Calculated properties

Task: estimate the DFT-r2SCAN result for a pair made of Ba on the Hf site and Sn on the Hf site (BaHf–SnHf) in monoclinic HfO2 (remark: the host may rearrange around Ba_Hf–Sn_Hf(+1); a lower state of Ba_Hf–Sn_Hf(+1) may be missing; the host may rearrange around Ba_Hf(+1); a lower state of Ba_Hf(+1) may be missing).
Answer: association energy (Ba_Hf• + Sn_Hf× → (Ba_Hf–Sn_Hf)•, energy released on pairing) 0.56 eV